Simulation summary

According to Stillinger-Weber (force field), Hg2Zn2S3Se (P3m1) has a C44 of 24.38 GPa, a Poisson's ratio (Voigt–Reuss–Hill average) of 0.345, a vL (polycrystal) of 4.204 km/s, an aggregate shear-wave velocity VS of 2.045 km/s and an elastic Debye temperature θD of 240.5 K. According to GGA-PBEsol, TaNb3WC5 (R3m) has a ΔEf of -0.49 eV/atom. At the MACE-MPA-0 (machine-learned potential) level, Fe3NiB4 (#44) shows a bulk modulus K of 241 GPa. According to GGA-PBE, tetragonal perovskite BaTiO3 (ε_[001] = +1.6%, uniaxial) has a softest optical mode frequency at q = 0 (negative if unstable) of -101.4 cm-1, an average ε∞ of 5.718, a long-wavelength index of refraction (isotropic average) of 2.391 and an optical birefringence (extraordinary minus ordinary) of -0.236. Experiment gives unstrained BaTiO3 (P4mm) an electronic permittivity of 5.4 and a refractive index of 2.4 (average). Experiment gives unstrained BaTiO3 (tetragonal, P4mm) a size of the birefringence of 0.073 (single crystal, 293 K, average of four crystals, optically negative). According to GGA-PBE, La2Ru3Fe3Si4 (#10) has a ΔEf of -0.54 eV/atom. At the PBE+D3(BJ) level, SbSI (Pnma) (+1.5% uniaxial strain along [001]) shows a strain energy of 0.450 meV per atom and a uniaxial stress (tension positive) of 0.353 GPa. According to optB88-vdW, HfTeSe (#156) has a D(E) averaged from about 0.2 eV below to about 0.2 eV above EF of 0.112 states/eV per atom. At the PW91 level, AuZn3 (#221) shows a bulk modulus K of 137 GPa.